DFT results

bare Rh(111), C atom (bonded to 3 H and C) of intact adsorbed EtOH, coverage 1.01 per nm² by r²SCAN ΔSCF on r²SCAN+rVV10 geometries → C 1s BE (vs. EF, one-point calibration to experiment) 284.57 eV
amorphous indium zinc oxide with an atomic In:Zn ratio of 5:1, In atom (bonded to 4 O; to 5 O without the defect; 2.68 Å from the defect) at an O vacancy (charge 0; the missing O was bonded to 4 In; nearest metals In at 2.1 Å, In at 2.2 Å, In at 2.6 Å, In at 2.7 Å and Zn at 3.3 Å) by LAK on r²SCAN geometries (remark: such values missed their lab check, which had only other elements; a learned potential made the glass; the structure isn't a minimum in HSE06) → ¹¹⁵In C_Q 302 MHz
4H-SiC substrate with its polar faces covered by nitrided SiO2, Si atom (bonded to 4 O at 1.61 to 1.65 Å; 2.8 Å from the defect's centre; 2.1 Å into the amorphous SiO2 from the interface at the C face (000-1) of 4H-SiC) at interstitial O (charge 0; 0.5 Å into the 4H-SiC from the interface at the C face (000-1) of 4H-SiC) in a stack by HSE06 (remark: one small model of the interface; a lower structure may be missing) → ground-state IAO charge of Si 1.81 e
H ingress at the Si-terminated (111) face of TiSi2 (C54), axes a < b < c, the most weakly bound atom of an adsorbed layer of 10.3 H atoms/nm² (7 per cell), with the others left on the surface, from its most stable site up to 2.15 Å deep to that 2.15 to 4.3 Å deep, no tunneling by BEEF-vdW + harmonic transition-state theory on rescaled rev-vdW-DF2 geometries and vibrations (remark: not checked against measurements; the clean surface is partly reconstructed; the shallow and deep sites lie at nearly one depth; the layer reconstructs the surface, and other reconstructions may be lower) → log₁₀(k/s⁻¹) at 200 °C 12.5, log₁₀(k/s⁻¹) at 300 °C 12.6, log₁₀(k/s⁻¹) at 400 °C 12.7
C4RhSc3 (No. 71), r2SCAN-relaxed structure, a < b < c by PBEsol + Boltzmann transport with a constant mean free path (remark: the same calculation in r2SCAN missed its lab check; the lattice has imaginary phonons at 295 K in one or more functionals; a component's sign depends on the scattering that is assumed; so anisotropic that a polycrystal's value can lie far from the mean) → ordinary low-field Hall coefficient RH for B ∥ a at 295 K (negative for electrons) -3.04 ×10⁻¹⁰ m³/C, ordinary low-field Hall coefficient RH for B ∥ b at 295 K (negative for electrons) 1.94 ×10⁻¹⁰ m³/C, 295 K low-field ordinary Hall coefficient (B along c, electrons negative, holes positive) 2.40 ×10⁻¹⁰ m³/C, ordinary Hall coefficient R0 in the weak-field limit at 295 K, averaged over directions (negative for electron-like carriers) 0.431 ×10⁻¹⁰ m³/C
ZrF4 bulk (C2/c), etch reaction ZrF4(s) + 3 HI(g) → ZrFI3(g) + 3 HF(g) by rev-vdW-DF2//r²SCAN+rVV10 (remark: only r2SCAN+rVV10 has a lab check's verdict) → ΔE_rxn per atom removed (overall reaction) 2.93 eV
MoCl4* + H* → MoCl3* + HCl* step on the (321) surface of Mo by harmonic transition-state theory on RPBE//rev-vdW-DF2 (remark: probably too high; only an estimate, as no saddle converged; a reactant or product has no intact minimum) → log10 of the forward rate constant in s⁻¹ at 200 °C, per site at unit coverages -14.5, log10 of the forward rate constant in s⁻¹ at 300 °C, per site at unit coverages -9.4, log10 of the forward rate constant in s⁻¹ at 400 °C, per site at unit coverages -5.8
Ru in place of one Pd atom 3.9 Å below the Pd(100) surface by r²SCAN+rVV10 on rescaled rev-vdW-DF2 geometries (remark: the same calculation in rev-vdW-DF2 missed its lab check on pure metals) → Ru-for-Pd substitution energy vs. solid ruthenium and palladium 0.48 eV
a-WO3 (4.1 OH/nm², model of W native oxide) vs. a-HfO2 (6.7 OH/nm²), initial uptake of tetrakis(dimethylamido)hafnium after the inhibitor trimethoxy(propyl)silane (100 Pa; a full layer wherever it stays), precursor partial pressure 10 Pa by transition-state theory on r²SCAN+rVV10 (no better than guessing on published processes) (remark: this method missed its lab check on sticking probabilities; first steps on ideal surfaces, not a film's selectivity; one patch of a glass that a learned potential made; the limits are for a further step that takes 1 s or no time; this approach missed its lab check on selectivity; uptake on oxidised W is rough) → lower limit of log10 of the uptake rate on oxidised W over that on HfO2 at 150 °C -0.7, upper limit of log10 of the uptake rate on oxidised W over that on HfO2 at 150 °C 11.1
single gas-phase pair of neutral Be and Cu atoms, lowest state found, head-on (180° c.m. scattering), c.m. energies by scalar-relativistic PBE0 (remark: not checked against measurements) → r_min(E = 1000 eV) 0.2945 angstrom, r_min(E = 3000 eV) 0.1791 angstrom
bare amorphous InGaZnO4 substrate, C atom (bonded to H and 2 C, and to Zn of the surface) of intact adsorbed MgCp2, surface coverage 0.86 nm⁻² by HSE06 ΔSCF on r²SCAN+rVV10 geometries (remark: its lab check passed, but had no case like this; one small patch, and a learned potential made the glass; partly dissociated, with a bond stretched by over 18%; at best metastable, as a reacted form is lower) → C 1s XPS binding energy referred to the vacuum level of the surface before adsorption and calibrated to a single measured peak 289.93 eV
an extra Cu atom in amorphous HfSiO4, charge +1, mean over cells by DD-PBE0 on r²SCAN geometries (remark: not checked against measurements; a learned potential made the glass) → migration barrier over 10 Å from the lowest-energy site 1.03 eV